First-principles data

unsupported (101) nanosheet comprising 8 cationic layers of orthorhombic Pca21-Hf0.5Zr0.5O2, polar axis: c, ordering: alternate Hf and Zr planes, adsorbates per 37 Å²: 1 NH2⁻ on positive face, 1 H⁺ on negative face | LDA on r²SCAN+rVV10 geometries (remark: not checked against measurements; the bare film is only metastable) | energy change from the bare film (per pair of charges put on the faces, taking up NH3, negative if favorable) -2.622 eV
unsupported (011) nanosheet comprising 8 cationic layers of orthorhombic Pca21-HfO2, polar c axis, coverage of 3 NH3 per 37 Å² on each face | LDA on r²SCAN+rVV10 geometries (remark: not checked against measurements; includes the effect of the field from its faces' net charge; the bare film is only metastable; it may have no barrier to the lower form; only metastable) | energy change from the bare film (per NH3 taken up, negative if favorable) -1.384 eV
unsupported (011) nanosheet comprising 8 cationic layers of orthorhombic Pca21-ZrO2, polar along c, 1 O removed from each face per 38 Å² cell and 2 Cl added per O removed, polarity labels refer to the as-cut slab | r²SCAN on r²SCAN+rVV10 geometries (remark: not checked against measurements; the film left that phase as it relaxed, and what it became depends on the search; the bare film is only metastable) | energy change from the bare film (per O replaced by 2 Cl, taking up HCl and giving off H2O, negative if favorable) -2.557 eV